At the HSEsol level, NaAlPoTe [I212121] shows a computed smallest valence-to-conduction band separation at the same k-point of 2.35 eV and a mass per unit volume of 4.69 g cm⁻³.
At the HSE06 level, RbCu2Br3 [Cmcm] shows a computed smallest valence-to-conduction band separation at the same k-point of 3.36 eV.
At the HSE06 level, Li2ZnBO2(BO3) [Cmc21] shows a computed smallest valence-to-conduction band separation at the same k-point of 5.34 eV.
At the r²SCAN level, K2Na2Gd4Nb2O13 [C2/c] shows a computed smallest valence-to-conduction band separation at the same k-point of 4.30 eV.
According to HSE06, α-uranyl hydroxide has a computed smallest valence-to-conduction band separation at the same k-point of 3.91 eV.
At the r2SCAN+U level, CuFe3Ti4O12 [Im-3] shows a computed smallest valence-to-conduction band separation at the same k-point of 0.44 eV.
According to r2SCANh, SLAO (SrLaAlO4) [I4mm] has a computed smallest valence-to-conduction band separation at the same k-point of 4.58 eV, a mass per unit volume of 5.98 g cm⁻³ and a ΔE vs. competing phases of -9 meV atom⁻¹. Experimentally, SrLaAlO4 (tetragonal, I4/mmm) has a density of 5.93 g/cm³.
At the r2SCAN+rVV10 level, BiMnS2Br [C2/m] shows a computed smallest valence-to-conduction band separation at the same k-point of 1.89 eV.